YZrN (P21/m), no spin / rev-vdW-DF2 / average volume per atom 18.2 Å^3/atom
RbFeCl3 (Amm2, #38) / DFT-PBE / average volume per atom 26.6 Å^3/atom
K3Rh5Te10 (C2/m, #12) / DFT-r2SCAN / average volume per atom 30.7 Å^3/atom
Ti3SnH (Pm-3m, #221) / DFT-r2SCAN / average volume per atom 14.5 Å^3/atom
beta-Nb2C (P-31m) / DFT-PBE / average volume per atom 14.1 Å^3/atom
ErPdSi (Imm2, #44) / DFT-PBE / average volume per atom 18.5 Å^3/atom
Ac2AgCd (Fm-3m) / DFT-r2SCAN / average volume per atom 32.4 Å^3/atom
CrNiB (Pnma) / DFT-r2SCAN / average volume per atom 9.4 Å^3/atom
BaPdGe3 (I4mm, #107) / DFT-r2SCAN / average volume per atom 21.8 Å^3/atom
LaLuGe2Cl14 (P3, #143) / HSEsol / average volume per atom 38.3 Å^3/atom
KIn(CN2)2 (R-3m) / DFT-r2SCAN / average volume per atom 14.5 Å^3/atom
CaMo2O7 (P-1) / DFT-r2SCAN / average volume per atom 15.9 Å^3/atom